Computed values

formula	symmetry	case	functional	remark	smallest-magnitude principal value of the ¹³C hyperfine tensor [MHz]	A(¹³C) principal value (second largest in magnitude) [MHz]	A(¹³C) principal value (largest in magnitude) [MHz]	part of the ¹³C hyperfine constant a_iso due to core-electron spin polarization [MHz]
4H-CSi	-	Mg_Si-B_C associate, 4H polytype, charge -2, spin 1/2, on the quasi-cubic site of C and the quasi-cubic site of Si, about C3v symmetry, nucleus: C with 4 Si at 1.86 to 1.92 Å, 2.95 Å from the atom with the most spin, mean of 3 alike	HSE06	-	24.6	25.1	36.4	-3.53
cubic C	Fd3̄m	Cᵢ-Be_C associate, charge -1, spin 1/2, about C1 symmetry, nucleus: C with 4 C at 1.45 to 1.58 Å, 2.15 Å from the atom with the most spin	HSE06	this charge is never the stable one	69.5	70.8	86.6	-3.83